Calculated properties

According to r2SCAN+rVV10, an Au(110)/Ba2ZnSb2(011) stack, coincidence cell 4 has a minimum distance across the interface d_min of 2.60 Å and an interface dipole potential step ΔV of 1.35 eV.
At the r2SCAN+rVV10 level, an Ag(100)/YSF(0001) stack, coincidence cell 4 shows a minimum distance across the interface d_min of 2.53 Å and an interface dipole potential step ΔV of -0.251 eV.
At the r2SCAN+rVV10 level, a Ni3P(100)/CuPN2(101) stack shows a minimum distance across the interface d_min of 1.87 Å and an interface dipole potential step ΔV of -0.278 eV.
At the r2SCAN+rVV10 level, an Au(111)/RbLuS2(0001) stack shows a minimum distance across the interface d_min of 3.42 Å and an interface dipole potential step ΔV of 3.59 eV.
At the r2SCAN+rVV10 level, a NiAl(110)/K2PtCl6(110) stack shows a minimum distance across the interface d_min of 2.34 Å and an interface dipole potential step ΔV of -0.885 eV.
According to r2SCAN+rVV10, an Al(111)/YTaO4(001) stack has a minimum distance across the interface d_min of 1.85 Å and an interface dipole potential step ΔV of 0.232 eV.
At the r2SCAN+rVV10 level, a MgPd(111)/Cu2HgSiSe4(010) stack shows a minimum distance across the interface d_min of 2.54 Å and an interface dipole potential step ΔV of -0.166 eV.
According to r2SCAN+rVV10, an Al(100)/ZnSnO3(11-20) stack has a minimum distance across the interface d_min of 1.77 Å and an interface dipole potential step ΔV of -1.18 eV.
At the r2SCAN+rVV10 level, a Hf(0001)/YOF(0001) stack shows a minimum distance across the interface d_min of 2.20 Å and an interface dipole potential step ΔV of 1.94 eV.
According to r2SCAN+rVV10, a TiSi2(021) [Cmcm]/BiAlO3(11-20) stack has a minimum distance across the interface d_min of 1.63 Å.
According to r2SCAN+rVV10, a Nb2AlC(0001)/SiSe2(110) stack, coincidence cell 4 has a minimum distance across the interface d_min of 2.53 Å and an interface dipole potential step ΔV of 0.115 eV.
At the r2SCAN+rVV10 level, an Ag3Sn(100)/ZnRh2O4(111) stack shows a minimum distance across the interface d_min of 2.11 Å and an interface dipole potential step ΔV of 0.442 eV.
According to r2SCAN+rVV10, an Al(110)/OsSi(110) stack has a minimum distance across the interface d_min of 2.50 Å and an interface dipole potential step ΔV of -1.29 eV.
At the r2SCAN+rVV10 level, a CuAl(10-1)/RbLuS2(0001) stack, coincidence cell 2 shows a minimum distance across the interface d_min of 3.65 Å and an interface dipole potential step ΔV of 2.90 eV.
According to r2SCAN+rVV10, a TiN(100)/LiZnN(100) stack has a minimum distance across the interface d_min of 1.91 Å and an interface dipole potential step ΔV of -0.195 eV.
At the r2SCAN+rVV10 level, a Dy(10-10)/AlGaAs2(100) [zincblende (110)] stack shows a minimum distance across the interface d_min of 2.70 Å and an interface dipole potential step ΔV of -1.10 eV.
According to r2SCAN+rVV10, a TiSi2(001) [Fddd]/BaGeO3(001) stack, coincidence cell 2 has a minimum distance across the interface d_min of 1.87 Å and an interface dipole potential step ΔV of 2.42 eV.
At the r2SCAN+rVV10 level, an YGe3(010)/BP(110) stack, coincidence cell 2 shows a minimum distance across the interface d_min of 2.04 Å and an interface dipole potential step ΔV of -0.483 eV.
At the r2SCAN+rVV10 level, an Al(100)/BaO2H2(001) stack shows a minimum distance across the interface d_min of 1.78 Å and an interface dipole potential step ΔV of 1.95 eV.
At the r2SCAN+rVV10 level, a Pt(100)/RuSb2(010) stack shows a minimum distance across the interface d_min of 2.54 Å and an interface dipole potential step ΔV of 1.09 eV.
At the r2SCAN+rVV10 level, a TiSi2(001) [Fddd]/GaGeTe(0001) stack shows a minimum distance across the interface d_min of 3.04 Å and an interface dipole potential step ΔV of -0.240 eV.
At the r2SCAN+rVV10 level, Im-3m Nb(110) on P42/mnm GeO2(100) shows a minimum distance across the interface d_min of 1.98 Å and an interface dipole potential step ΔV of -0.903 eV.
At the r2SCAN+rVV10 level, a K3OI(100)/Si(100) stack, coincidence cell 4 shows a minimum distance across the interface d_min of 1.59 Å and an interface dipole potential step ΔV of -2.84 eV.
According to r2SCAN+rVV10, a NdGa2(0001)/ScAl3N4(010) [wurtzite (11-20)] stack, coincidence cell 2 has a minimum distance across the interface d_min of 2.31 Å and an interface dipole potential step ΔV of 0.339 eV.